First-principles data

Formula  Case  Method  Remark  Result
Ge(100)-p(2×2) with tilted dimers and no adsorbates  reaction ZrCp(NMe2)3 → Zr(C5H5)(NMe2)2* + NMe2* (dissociative adsorption), slab model with a 1.28 nm² lateral cell  r2SCAN+rVV10  -  ΔZPE of reaction (separated reactants → product) 0.03 eV
MgCl2(10-14)  ligand transfer Cl* + Zn(C2H5)2 → C2H5* + ZnCl(C2H5), which hands C2H5 to a top Mg atom (originally bonded to 5 Cl), 1.56 nm² cell  r2SCAN+rVV10  the product has a lower form  ΔZPE of reaction (separated reactants → separated products) -0.03 eV
adsorbate-free InN(11-20)  reaction SiH4(g) → SiH3* + H* (dissociative adsorption; SiH3 goes to the N atom and H to the In atom) at two bonded surface atoms (bare In and bare N), slab model with a 1.40 nm² lateral cell  r2SCAN+rVV10  -  ΔZPE of reaction (separated reactants → product) 0.03 eV
Si(100)-(2×1), with one Cl on each dimer atom  etch step Cl(g) → Cl (on its neighbour Si), with the surface's Si-Si parted (the first reaction of Cl• near the C-Si back bond of (*Si)2CCl2; once the site has reacted with 1 Cl2; C in place of the reacting Si atom), 1.18 nm² cell  r2SCAN+rVV10  includes the strain of a crowded layer; the path was followed in a higher electronic state; without the halogen atom's spin-orbit coupling  ΔZPE of reaction (separated reactants → product) 0.04 eV
Ti(0001) with its terrace covered by 3.4 I per nm²  etch step *TiI2 + *I → TiI3(g) (the Ti is an adatom, and takes I from the terrace), periodic surface cell, 1.19 nm² in area  r2SCAN+rVV10  r2SCAN+rVV10's magnetism here may be an artefact; the open-shell product is less sure  ZPVE correction to the reaction energy to the isolated products -0.02 eV
Si40O40N18C10H14 model of amorphous SiOCN with 11 at.% hydrogen  reaction Si-N + H2S → Si-SH + H-N of one molecule with one Si-N bond, at one 1.74 Å bond picked for a low transition state, with the attacked Si bonded to 1 O, 1 N and 2 C, and the leaving N to 1 H and 2 Si at angles of 113° and 121° to the bond  r2SCAN+rVV10  the glass is a bond-switching model; the attacked bond doesn't fully break  zero-point energy correction to the reaction energy (relative to the free gas and the empty glass) 0.17 eV
RuO2 (110) surface, no adsorbates  etch step *OH + *OH → *O + H2O(g) (H2O forming from OH and a neighbouring OH; once the site has reacted with 2 HF), periodic surface cell, 1.18 nm² in area  r2SCAN+rVV10  other bonds change too; r2SCAN+rVV10's magnetism here may be an artefact; the initial surface may have a lower form  ZPVE correction to the reaction energy to the isolated products -0.17 eV
vitreous InGaZnO4  reaction Zn-O + HBr → Zn-Br + H-O of one molecule with one Zn-O bond, at one 1.97 Å bond picked for a low product, with the attacked Zn bonded to 4 O, and the leaving O to 2 Zn and 2 In at angles of 84°, 113° and 166° to the bond  r2SCAN+rVV10  a learned potential made the glass; other bonds change too; the molecule falls apart with no barrier; the attacked bond doesn't fully break  zero-point energy correction to the reaction energy (relative to the free gas and the empty glass) 0.18 eV
3C-SiC(001)-2x1, H-covered except at the site  reaction AlCl3(g) → AlCl2* + Cl* (dissociative adsorption) at the two atoms of one dimer (bare Si and bare Si), slab model with a 1.52 nm² lateral cell  r2SCAN+rVV10  -  ΔZPE of reaction (separated reactants → product) 0.06 eV
InAs (110) surface, no adsorbates  etch step (*AsH)(*Cl)InCl2 → the surface without it + InCl3(g) (InCl3 leaving; once the site has reacted with 3 HCl), periodic surface cell, 1.57 nm² in area  r2SCAN+rVV10  -  ZPVE correction to the reaction energy to the isolated products -0.03 eV